crystal & space group & system & theory & CBM depth below vacuum [eV] \\
\hline
tetragonal LuCu2O4 & I41/a & (101) face, O termination above O and 3 Cu, from the bulk band edges & r²SCAN & 6.44 \\